DFT results

Calculations on monoclinic Mg₄TeSeCl₄ (C2/m) with rev-vdW-DF2 yield a mean electron mass of 0.44 m_e.

Calculations on cubic intermetallic MnCr₃Pt₁₂ (Im3̄m) with DFT (PBEsol) yield a density of 18.38 g/cm³, a mean distance to the nearest neighbour of 2.725 Å, a lattice constant a of 7.726 Å, a mean distance from Mn to its 12 nearest neighbours of 2.740 Å and a mean distance from Cr to its 12 nearest neighbours of 2.729 Å.

Calculations on the (100) surface of LaPt2Zn2 (I4/mmm) (6.0 Å film) with HSE06 hybrid DFT yield a theoretical band gap of 0.00 eV.

With r2SCAN meta-GGA, we obtain for tetragonal intermetallic TaCu₅ (P4/mmm) a volume of 12.6 Å³/atom.

With PET-OMat-S (machine-learned potential), we obtain for Ga substituting for Al in LaYAl2 (P4/mmm) (1 in 16) a substitution energy of -0.37 eV.

Calculations on the (010) surface of orthorhombic ScTi₂N₃ (scandium titanium nitride) (Immm) (6.4 Å thick film) with r2SCAN meta-GGA yield a density of states within about 0.2 eV of the Fermi level of 0.375 states/eV per atom.

Calculations on monoclinic HgGeSe (100) (P2₁/m) (7.9 Å thick film) with r2SCAN meta-GGA (remark: doubtful: this method may have relaxed the cell to another structure than the given one) yield an ionization energy of 4.71 eV.

Calculations on the V_{Sc}[0] defect (site 3 of 3) in monoclinic Y₂Sc₅InN₈ (yttrium scandium indium nitride) (C2/m) (32-atom supercell, elemental reference states) with MACE-MPA-0 (machine-learned potential) yield a defect formation energy of 7.25 eV.

With HSE06 hybrid DFT, we obtain for the Si_{C}[0] defect (site 2 of 4) in trigonal Ti₃Ta₄SiC₄ (P3m1) (48-atom supercell, elemental reference states) (remark: doubtful: it includes the strain energy of another functional's geometry) a defect formation energy of 4.06 eV.

Calculations on orthorhombic intermetallic Mg₅Sc₆Al (Cmmm) with r2SCAN+rVV10 yield a density of states within about 0.4 eV of the Fermi level of 0.884 states/eV per atom.

With r2SCAN meta-GGA, we obtain for orthorhombic Co₆HfZr₂Si₆ (cobalt hafnium zirconium silicide) (Fmmm) a volume of 13.2 Å³/atom.

Calculations on the V_{Sb}[0] defect in tetragonal RaCdSbF (P4/nmm) (supercell size: 32 atoms) with BEEF-vdW yield a theoretical gap between filled and empty levels of 0.000 eV.